Relaxed structures from a DFT study of these cases:
- an O vacancy with 2 N in place of 2 O beside it near the interface of amorphous SiO2 on β-Ga2O3(-201)
- an O vacancy near the interface of amorphous SiO2 on β-Ga2O3(-201)

They can include metastable forms and reference structures, such as a clean host or a free molecule. Learned potentials proposed many of the starting structures, and made any amorphous part.

A periodic cell (Ga60N2O153Si33, charge +3, net moment 1 μB), relaxed in r2SCAN:
248
Lattice="10.5862 0 0 0.3246 10.5813 0 0 0 27.0751" pbc="T T T"
Ga 7.997 0.617 0.34
Ga 4.082 6.861 0.356
Ga 10.292 2.903 0.589
Ga 1.761 4.796 0.699
O 9.777 1.133 0.843
O 3.514 5.186 0.935
O 5.816 7.199 0.93
O 8.047 9.431 0.907
O 8.951 6.522 1.02
O 1.448 3.053 1.145
O 2.066 0.382 1.238
Ga 6.374 8.867 1.287
O 10.741 8.907 1.263
O 6.926 1.656 1.399
O 3.022 8.034 1.407
O 6.283 4.508 1.494
O 5.139 10.151 1.524
O 4.145 2.424 1.555
O 9.094 3.857 1.555
O 0.836 6.003 1.699
Ga 7.462 3.255 2.245
Ga 0.129 0.101 2.268
Ga 4.56 4.242 2.307
Ga 6.629 6.154 2.329
Ga 9.031 8.498 2.276
Ga 5.395 1.157 2.413
Ga 1.444 7.59 2.431
Ga 3.51 9.642 2.396
Ga 2.369 2.111 2.481
Ga 9.695 5.48 2.503
O 7.212 8.024 2.979
O 1.701 9.364 3.33
O 9.53 10.079 3.287
O 3.502 0.823 3.441
O 0.741 1.539 3.356
O 5.687 2.871 3.428
O 2.988 3.695 3.406
O 7.971 5.332 3.441
O 5.114 5.744 3.437
O 10.044 7.317 3.405
O 6.388 0.111 3.683
O 8.478 2.315 3.663
O 10.709 4.402 3.725
O 4.535 8.605 3.679
O 2.318 6.568 3.779
Ga 8.059 0.623 4.208
Ga 10.176 2.729 4.209
Ga 1.825 4.86 4.217
Ga 4.028 6.946 4.253
Ga 6.213 9.039 4.267
Ga 1.514 9.477 5.219
Ga 3.4 0.979 5.306
Ga 5.578 3.101 5.26
Ga 7.763 5.258 5.279
Ga 9.926 7.361 5.271
O 3.194 9.888 5.841
O 5.08 1.44 5.885
O 7.256 3.588 5.859
O 9.443 5.696 5.894
O 1.016 7.821 5.853
O 0.033 0.08 6.042
O 6.579 6.473 5.995
O 8.727 8.56 5.988
O 7.882 0.757 6.078
O 2.221 2.178 6.051
O 10.055 2.849 6.084
O 4.433 4.282 6.079
O 1.654 4.961 6.077
O 3.834 7.087 6.099
O 6.014 9.21 6.085
Ga 6.093 0.388 7.123
Ga 0.669 1.603 7.093
Ga 8.291 2.496 7.089
Ga 2.852 3.708 7.063
Ga 10.478 4.596 7.096
Ga 5.042 5.857 7.051
Ga 2.06 6.723 7.067
Ga 7.211 7.96 7.081
Ga 4.221 8.85 7.093
Ga 9.386 10.08 7.065
O 9.464 1.268 8.146
O 1.088 3.356 8.122
O 3.259 5.445 8.067
O 0.534 6.116 8.135
O 5.449 7.618 8.071
O 2.685 8.246 8.133
O 7.625 9.704 8.077
O 4.846 10.385 8.12
O 6.736 1.935 8.171
O 8.925 4 8.175
O 1.681 0.544 8.348
O 6.084 4.835 8.3
O 8.244 6.877 8.32
O 10.408 8.983 8.28
O 3.848 2.641 8.361
Ga 5.529 3.172 8.801
Ga 7.771 5.208 8.922
Ga 9.943 7.309 8.86
Ga 1.5 9.443 8.866
Ga 3.368 0.958 8.975
Ga 3.07 5.561 9.888
Ga 5.264 7.794 9.9
Ga 7.52 9.758 9.932
Ga 9.26 1.412 10.011
Ga 0.976 3.462 9.975
O 4.729 6.117 10.403
O 9.198 10.249 10.423
O 6.984 8.091 10.457
O 0.378 1.853 10.579
O 2.65 3.907 10.594
O 5.983 0.318 10.695
O 5.508 3.394 10.694
O 1.99 6.806 10.69
O 9.81 7.368 10.735
O 4.199 9.022 10.722
O 1.355 9.511 10.742
O 3.133 1.121 10.833
O 10.373 4.644 10.814
O 7.645 5.216 10.823
Ga 6.383 1.935 11.516
N 8.223 2.28 11.468
Ga 5.654 5.104 11.625
Ga 2.67 8.358 11.646
Ga 0.48 6.218 11.669
Ga 7.99 7.08 11.705
Ga 10.224 9.236 11.689
Ga 1.395 0.841 11.864
Ga 8.918 4.091 11.865
Ga 3.576 2.86 12.019
Ga 4.861 10.455 11.953
O 8.64 8.721 12.541
O 6.376 6.464 12.641
O 3.003 10.123 12.645
O 10.376 0.239 12.697
O 4.935 1.663 12.652
O 4.252 4.496 12.836
O 0.844 7.89 12.815
O 1.991 2.333 12.933
O 1.429 5.135 12.902
O 3.681 7.381 12.91
O 9.018 5.941 12.999
Ga 9.033 1.44 13.095
O 5.824 9.402 13.244
O 9.716 3.167 13.393
Ga 3.061 5.786 13.46
Ga 5.417 7.647 13.714
Ga 0.883 3.554 13.758
Ga 7.588 9.474 13.848
O 7.772 0.614 14.231
Si 8.615 6.585 14.518
Si 0.822 7.85 14.464
O 7.473 7.748 14.615
O 1.879 6.667 14.951
O 9.986 7.326 15.013
O 1.282 9.299 14.963
O 4.776 7.206 15.336
O 0.935 4.132 15.466
N 8.066 5.295 15.497
O 9.633 0.299 15.704
O 7.804 2.569 15.701
Si 8.196 0.99 16.135
Si 1.676 5.415 16.058
O 3.265 5.088 16.152
Si 0.819 10.328 16.15
O 1.484 1.016 16.341
Si 7.342 3.983 16.275
O 5.744 4.128 16.312
O 6.973 0.017 16.668
O 3.531 2.631 16.692
Si 4.86 7.913 16.758
Si 4.241 4.046 16.927
O 3.968 9.286 16.895
O 6.413 8.247 17.137
O 0.886 6.022 17.295
Si 2.326 1.855 17.449
O 0.795 9.39 17.448
O 8.776 1.452 17.659
Si 6.867 9.593 17.91
O 7.898 3.987 17.957
O 4.24 6.996 17.956
O 1.396 2.838 18.341
Si 3.925 9.946 18.399
O 3.086 0.882 18.465
O 4.339 4.453 18.495
O 9.13 6.197 18.638
Si 10.766 6.201 18.74
Si 8.387 2.5 18.762
O 6.438 6.037 18.845
O 5.524 9.982 18.799
O 8.136 9.37 18.904
Si 4.814 5.93 19.009
Si 1.123 9.082 19
Si 7.846 5.352 19.079
O 2.728 9.194 19.242
O 0.681 7.575 19.366
O 7 2.177 19.518
O 9.677 2.853 19.638
Si 0.638 3.366 19.68
O 0.628 4.977 19.662
O 10.652 10.042 19.803
Si 9.083 9.735 20.183
O 7.889 4.723 20.538
O 4.304 6.21 20.496
O 8.123 0.426 20.942
Si 6.905 1.476 21.003
O 1.312 2.972 21.073
O 5.463 0.797 21.249
O 9.124 8.537 21.273
O 3.279 10.24 21.749
Si 7.247 4.26 21.981
Si 4.356 5.613 22.013
O 7.266 2.643 22.067
O 5.703 4.71 22.085
Si 4.12 0.761 22.161
O 3.517 2.244 22.169
Si 2.309 3.289 22.315
O 3.003 4.751 22.276
O 0.859 8.771 22.579
Si 9.793 8.648 22.752
Si 2.146 9.745 22.859
O 8.203 4.929 23.084
O 4.47 6.822 23.07
O 1.186 0.552 23.364
O 9.225 10.01 23.46
O 9.256 7.347 23.56
O 4.584 0.436 23.677
O 1.454 3.085 23.706
Si 8.233 6.193 24.1
O 3.057 9.158 24.059
O 6.708 6.611 24.338
Si 0.878 1.732 24.39
Si 5.198 7.142 24.5
O 9.875 1.621 24.703
Si 4.385 9.879 24.679
Si 8.955 0.255 24.847
O 5.477 8.722 24.835
O 8.75 5.714 25.545
O 7.642 0.733 25.639
O 4.242 6.59 25.667
O 1.566 1.478 25.864
O 9.901 9.724 25.887
O 4.029 10.561 26.118
O 10.791 7.242 26.296
O 1.777 9.397 26.358
Si 2.204 0.21 26.663
O 0.155 4.637 26.708
Si 9.774 6.03 26.722
Si 0.336 8.795 26.673

A periodic cell (Ga60N2O153Si33, charge +4), relaxed in r2SCAN:
248
Lattice="10.5862 0 0 0.3246 10.5813 0 0 0 27.0751" pbc="T T T"
Ga 7.983 0.616 0.349
Ga 4.068 6.86 0.386
Ga 10.271 2.894 0.602
Ga 1.75 4.777 0.685
O 9.762 1.125 0.846
O 3.495 5.18 0.921
O 5.807 7.19 0.939
O 8.035 9.426 0.907
O 8.968 6.504 1.01
O 2.044 0.368 1.24
O 1.412 3.058 1.167
Ga 6.359 8.869 1.297
O 10.733 8.899 1.265
O 6.921 1.672 1.397
O 2.995 8.03 1.409
O 4.103 2.414 1.525
O 6.278 4.5 1.508
O 5.113 10.14 1.508
O 9.069 3.854 1.561
O 0.824 5.996 1.695
Ga 0.134 0.112 2.275
Ga 5.321 1.21 2.348
Ga 7.456 3.244 2.312
Ga 4.519 4.141 2.265
Ga 9.013 8.521 2.294
Ga 2.425 2.108 2.442
Ga 6.583 6.159 2.367
Ga 1.403 7.604 2.433
Ga 3.496 9.645 2.408
Ga 9.674 5.471 2.517
O 7.194 8.027 2.985
O 1.684 9.361 3.334
O 9.521 10.088 3.289
O 0.767 1.54 3.353
O 2.971 3.692 3.442
O 7.943 5.32 3.443
O 5.064 5.704 3.41
O 10.022 7.314 3.4
O 3.492 0.79 3.456
O 5.776 2.903 3.453
O 6.361 0.133 3.638
O 8.509 2.303 3.673
O 10.687 4.401 3.734
O 4.52 8.579 3.664
O 2.277 6.571 3.781
Ga 8.028 0.622 4.204
Ga 10.21 2.707 4.232
Ga 1.806 4.849 4.232
Ga 4.008 6.923 4.245
Ga 6.181 9.073 4.254
Ga 1.508 9.492 5.221
Ga 3.391 0.996 5.306
Ga 5.589 3.122 5.27
Ga 7.764 5.256 5.295
Ga 9.917 7.366 5.275
O 1.016 7.822 5.837
O 3.192 9.897 5.836
O 5.076 1.456 5.877
O 7.268 3.59 5.879
O 9.445 5.699 5.894
O 0.026 0.089 6.044
O 6.572 6.475 5.986
O 8.722 8.566 5.987
O 7.87 0.759 6.076
O 2.212 2.191 6.051
O 10.055 2.847 6.1
O 4.427 4.3 6.068
O 1.641 4.969 6.088
O 3.823 7.089 6.086
O 6.006 9.221 6.073
Ga 6.093 0.399 7.116
Ga 0.669 1.609 7.107
Ga 8.291 2.498 7.111
Ga 2.845 3.721 7.068
Ga 10.472 4.6 7.118
Ga 5.035 5.868 7.055
Ga 2.053 6.726 7.071
Ga 7.203 7.966 7.073
Ga 4.218 8.856 7.083
Ga 9.378 10.086 7.066
O 1.084 3.356 8.135
O 3.253 5.461 8.066
O 0.523 6.134 8.138
O 5.442 7.623 8.059
O 2.676 8.258 8.112
O 7.613 9.704 8.078
O 4.841 10.402 8.102
O 9.456 1.257 8.166
O 6.731 1.936 8.174
O 8.922 4.006 8.182
O 1.687 0.547 8.339
O 3.857 2.659 8.332
O 6.082 4.839 8.295
O 8.236 6.881 8.318
O 10.401 8.99 8.274
Ga 5.531 3.178 8.81
Ga 7.764 5.213 8.924
Ga 9.929 7.323 8.868
Ga 1.497 9.451 8.863
Ga 3.371 0.984 8.965
Ga 3.05 5.585 9.89
Ga 5.249 7.785 9.894
Ga 7.479 9.757 9.932
Ga 9.279 1.378 10.041
Ga 0.975 3.434 9.995
O 4.729 6.104 10.394
O 9.17 10.211 10.445
O 6.973 8.077 10.457
O 0.392 1.822 10.612
O 2.639 3.931 10.591
O 5.953 0.299 10.72
O 5.512 3.38 10.698
O 1.976 6.829 10.698
O 9.78 7.377 10.748
O 4.177 9.029 10.661
O 1.314 9.508 10.719
O 3.16 1.198 10.792
O 10.36 4.637 10.796
O 7.633 5.207 10.826
Ga 6.372 1.909 11.53
N 8.219 2.259 11.476
Ga 5.648 5.092 11.622
Ga 0.466 6.216 11.655
Ga 7.966 7.055 11.702
Ga 2.658 8.428 11.664
Ga 10.223 9.218 11.712
Ga 1.451 0.775 11.907
Ga 8.919 4.073 11.856
Ga 3.574 2.847 11.985
Ga 4.754 10.474 11.976
O 8.593 8.713 12.577
O 10.367 0.218 12.705
O 4.928 1.66 12.669
O 6.368 6.458 12.653
O 2.99 10.08 12.657
O 4.245 4.482 12.821
O 0.821 7.893 12.817
O 1.999 2.326 12.929
O 1.392 5.124 12.89
O 3.665 7.352 12.863
O 9.031 5.931 12.978
Ga 9.046 1.434 13.1
O 5.798 9.393 13.255
O 9.715 3.164 13.4
Ga 3.033 5.76 13.392
Ga 5.344 7.645 13.657
Ga 0.89 3.534 13.756
Ga 7.532 9.511 13.865
O 7.773 0.625 14.247
Si 8.68 6.538 14.515
Si 0.853 7.841 14.464
O 7.559 7.732 14.609
O 1.926 6.658 14.926
O 10.04 7.27 15.024
O 1.281 9.284 14.988
O 4.829 7.201 15.32
O 0.984 4.13 15.461
N 8.083 5.313 15.506
O 9.668 0.357 15.683
O 7.797 2.588 15.705
Si 8.217 1.009 16.126
Si 1.703 5.426 16.053
Si 0.838 10.345 16.145
O 3.286 5.117 16.209
O 1.53 1.01 16.338
Si 7.357 4.015 16.279
O 5.76 4.152 16.316
O 7.004 0.013 16.655
O 3.556 2.655 16.698
Si 4.897 7.912 16.738
O 4.004 9.283 16.875
Si 4.264 4.066 16.953
O 6.461 8.248 17.102
O 0.891 6.041 17.273
Si 2.362 1.854 17.445
O 0.778 9.431 17.46
O 8.784 1.464 17.654
Si 6.907 9.589 17.9
O 7.912 4.005 17.961
O 4.294 7.01 17.955
O 1.422 2.814 18.349
O 3.154 0.888 18.448
Si 3.957 9.941 18.38
O 4.39 4.463 18.522
Si 0.211 6.208 18.732
O 9.16 6.203 18.657
Si 8.403 2.514 18.758
O 5.558 9.952 18.787
O 6.473 6.07 18.88
O 8.173 9.367 18.891
Si 4.85 5.948 19.024
Si 1.135 9.097 18.998
Si 7.875 5.363 19.091
O 2.746 9.213 19.22
O 0.716 7.582 19.356
O 7.016 2.179 19.512
O 9.696 2.865 19.63
O 0.674 4.978 19.64
Si 0.662 3.367 19.674
O 10.672 10.044 19.828
Si 9.099 9.732 20.185
O 7.909 4.714 20.543
O 4.313 6.232 20.503
O 8.116 0.413 20.942
Si 6.906 1.473 20.992
O 1.325 2.972 21.074
O 5.453 0.806 21.224
O 9.13 8.527 21.269
O 3.271 10.247 21.745
Si 7.251 4.25 21.976
Si 4.36 5.609 22.008
O 7.262 2.634 22.065
O 5.709 4.711 22.078
Si 4.122 0.76 22.151
O 3.517 2.241 22.206
Si 2.307 3.291 22.324
O 3.009 4.751 22.279
O 0.86 8.77 22.58
Si 9.796 8.641 22.747
Si 2.143 9.746 22.857
O 8.196 4.92 23.089
O 4.479 6.81 23.084
O 1.194 0.549 23.385
O 9.221 9.997 23.46
O 9.262 7.338 23.555
O 4.614 0.406 23.657
O 1.44 3.09 23.709
O 3.064 9.147 24.047
Si 8.242 6.188 24.094
O 6.717 6.617 24.348
Si 0.868 1.738 24.397
Si 5.206 7.138 24.507
O 9.862 1.613 24.698
Si 4.38 9.881 24.676
Si 8.954 0.243 24.844
O 5.466 8.716 24.863
O 8.748 5.712 25.543
O 7.635 0.712 25.639
O 4.248 6.603 25.684
O 1.545 1.489 25.877
O 9.897 9.716 25.89
O 4.016 10.579 26.099
O 10.802 7.236 26.291
O 1.776 9.402 26.35
Si 2.195 0.222 26.668
O 0.146 4.625 26.701
Si 9.785 6.024 26.712
Si 0.338 8.791 26.675

A periodic cell (Ga60N2O153Si33, charge +4), relaxed in r2SCAN:
248
Lattice="10.5862 0 0 0.3246 10.5813 0 0 0 27.0751" pbc="T T T"
Ga 8.008 0.602 0.364
Ga 4.096 6.845 0.366
Ga 10.298 2.878 0.588
Ga 1.778 4.764 0.669
O 9.789 1.111 0.849
O 3.525 5.165 0.904
O 5.835 7.173 0.922
O 8.063 9.409 0.905
O 8.991 6.49 1.004
O 2.064 0.36 1.238
O 1.437 3.048 1.161
Ga 6.385 8.85 1.285
O 10.76 8.883 1.259
O 6.947 1.659 1.405
O 3.025 8.015 1.393
O 4.132 2.398 1.516
O 6.308 4.483 1.494
O 5.142 10.124 1.497
O 9.097 3.838 1.551
O 0.854 5.984 1.679
Ga 0.167 0.094 2.271
Ga 5.346 1.193 2.348
Ga 7.485 3.235 2.313
Ga 4.549 4.125 2.251
Ga 9.043 8.499 2.286
Ga 2.454 2.092 2.431
Ga 6.616 6.142 2.35
Ga 1.438 7.586 2.419
Ga 3.529 9.624 2.396
Ga 9.708 5.455 2.504
O 7.224 8.002 2.975
O 0.804 1.521 3.347
O 1.721 9.34 3.322
O 9.553 10.068 3.28
O 3.528 0.77 3.447
O 3.005 3.672 3.431
O 7.974 5.295 3.43
O 5.098 5.685 3.397
O 10.056 7.293 3.389
O 5.805 2.886 3.451
O 6.392 0.11 3.629
O 8.543 2.287 3.664
O 0.139 4.385 3.718
O 4.553 8.556 3.652
O 2.313 6.549 3.768
Ga 8.06 0.603 4.189
Ga 10.246 2.691 4.215
Ga 1.843 4.828 4.226
Ga 4.044 6.899 4.239
Ga 6.214 9.049 4.243
Ga 1.556 9.462 5.21
Ga 3.44 0.963 5.298
Ga 5.628 3.096 5.271
Ga 7.807 5.232 5.283
Ga 9.958 7.341 5.263
O 1.061 7.792 5.821
O 3.24 9.864 5.824
O 5.124 1.425 5.87
O 7.313 3.564 5.863
O 9.49 5.672 5.877
O 0.075 0.062 6.021
O 6.611 6.434 5.993
O 8.761 8.541 5.971
O 7.912 0.734 6.059
O 2.275 2.161 6.059
O 10.11 2.826 6.08
O 4.463 4.274 6.058
O 1.692 4.936 6.08
O 3.868 7.053 6.08
O 6.044 9.187 6.063
Ga 9.423 10.06 7.042
Ga 6.137 0.377 7.113
Ga 0.719 1.581 7.088
Ga 8.335 2.474 7.087
Ga 2.908 3.686 7.082
Ga 10.527 4.57 7.098
Ga 5.079 5.821 7.066
Ga 2.101 6.693 7.056
Ga 7.24 7.941 7.062
Ga 4.263 8.822 7.076
O 9.517 1.233 8.115
O 1.142 3.328 8.13
O 3.295 5.431 8.066
O 0.569 6.106 8.115
O 5.48 7.583 8.056
O 2.715 8.228 8.093
O 7.653 9.682 8.064
O 4.888 10.368 8.098
O 6.793 1.901 8.172
O 8.975 3.98 8.157
O 1.736 0.518 8.326
O 6.113 4.768 8.309
O 8.275 6.859 8.29
O 10.442 8.969 8.255
O 3.937 2.634 8.36
Ga 9.973 7.296 8.834
Ga 1.541 9.422 8.847
Ga 5.614 3.107 8.922
Ga 7.802 5.186 8.878
Ga 3.418 0.958 8.954
Ga 3.099 5.56 9.89
Ga 5.287 7.749 9.893
Ga 7.5 9.771 9.918
Ga 9.314 1.392 9.967
Ga 1.035 3.406 9.991
O 4.779 6.061 10.392
O 7.003 8.084 10.446
O 9.187 10.239 10.438
O 0.438 1.79 10.587
O 2.697 3.904 10.594
O 4.185 8.987 10.63
O 5.981 0.307 10.731
O 2.028 6.81 10.688
O 9.833 7.343 10.706
O 1.349 9.473 10.698
O 3.197 1.16 10.787
O 5.598 3.301 10.811
O 10.44 4.63 10.789
O 7.686 5.227 10.765
N 8.287 2.344 11.326
Ga 5.663 5.035 11.641
Ga 0.527 6.207 11.645
Ga 8.002 7.007 11.636
Ga 10.258 9.202 11.649
Ga 2.692 8.386 11.675
Ga 6.497 1.764 11.778
Ga 8.949 4.114 11.8
Ga 1.49 0.749 11.895
Ga 4.736 10.44 11.924
Ga 3.611 2.832 12.002
O 8.675 8.62 12.524
O 6.401 6.406 12.631
O 10.413 0.192 12.689
O 4.883 1.602 12.71
O 2.993 10.037 12.651
O 0.818 7.876 12.801
Ga 9.124 1.449 12.936
O 2.002 2.32 12.917
O 4.267 4.452 12.862
O 1.437 5.127 12.914
O 3.704 7.309 12.878
O 9.018 5.887 12.951
O 5.762 9.334 13.162
O 7.512 0.735 13.45
O 9.716 3.162 13.37
Ga 3.074 5.739 13.467
Ga 7.52 9.528 13.601
Ga 0.896 3.536 13.746
Ga 5.406 7.596 13.672
Si 0.753 7.847 14.445
Si 8.59 6.511 14.471
O 7.499 7.754 14.527
O 1.864 6.732 14.949
O 9.957 7.226 14.999
O 1.068 9.328 14.964
O 4.825 7.22 15.335
O 0.907 4.169 15.449
N 7.983 5.258 15.434
O 9.354 0.303 15.66
O 7.755 2.503 15.8
Si 1.65 5.463 16.02
O 3.256 5.129 16.055
Si 0.612 10.38 16.107
O 1.231 1.112 16.285
Si 7.294 3.982 16.264
O 5.69 4.051 16.304
Si 8.193 1.083 16.494
O 3.364 2.687 16.638
Si 4.826 7.965 16.738
O 6.904 0.196 16.885
Si 4.166 4.055 16.875
O 3.889 9.31 16.854
O 6.366 8.364 17.128
O 0.896 6.043 17.296
Si 2.15 1.908 17.383
O 0.602 9.516 17.452
O 8.936 1.53 17.86
O 4.198 7.053 17.94
O 7.876 4.011 17.963
Si 6.75 9.658 18.011
O 1.271 2.882 18.34
Si 3.794 9.979 18.35
O 2.933 0.906 18.35
O 4.256 4.494 18.436
O 9.105 6.207 18.61
Si 10.742 6.243 18.72
O 6.386 6.066 18.761
O 5.369 10.013 18.834
Si 8.402 2.621 18.889
Si 7.796 5.406 19.046
Si 4.762 5.956 18.966
Si 0.993 9.16 18.982
O 8.007 9.41 19.009
O 2.6 9.246 19.2
O 0.574 7.648 19.325
O 6.999 2.211 19.55
Si 0.634 3.458 19.721
O 0.652 5.067 19.683
O 9.65 3.012 19.791
O 10.553 10.099 19.839
Si 9.002 9.767 20.253
O 7.793 4.79 20.513
O 4.293 6.208 20.475
O 8.066 0.456 21.031
Si 6.87 1.526 21.044
O 1.354 3.031 21.077
O 5.414 0.871 21.23
O 9.08 8.549 21.314
O 3.247 10.302 21.737
Si 7.215 4.317 21.98
Si 4.336 5.653 22.009
O 7.243 2.703 22.086
O 5.672 4.746 22.124
Si 4.094 0.806 22.167
O 3.506 2.292 22.256
O 2.985 4.809 22.316
Si 2.299 3.343 22.357
O 0.852 8.803 22.567
Si 9.793 8.67 22.77
Si 2.129 9.784 22.852
O 8.204 4.987 23.05
O 4.482 6.877 23.054
O 1.171 0.582 23.384
O 9.231 10.031 23.476
O 9.28 7.372 23.594
O 4.61 0.429 23.655
O 1.415 3.125 23.727
O 3.056 9.183 24.035
Si 8.247 6.218 24.1
O 6.721 6.643 24.346
Si 0.861 1.763 24.411
Si 5.207 7.164 24.489
O 9.859 1.639 24.737
Si 4.378 9.901 24.671
Si 8.961 0.259 24.867
O 5.464 8.738 24.858
O 8.757 5.705 25.535
O 7.638 0.712 25.661
O 4.25 6.608 25.658
O 1.553 1.496 25.881
O 9.911 9.72 25.895
O 3.7 0.012 26.098
O 0.227 7.232 26.278
O 1.789 9.403 26.343
Si 2.204 0.224 26.665
O 0.167 4.617 26.688
Si 9.802 6.013 26.699
Si 0.354 8.785 26.669
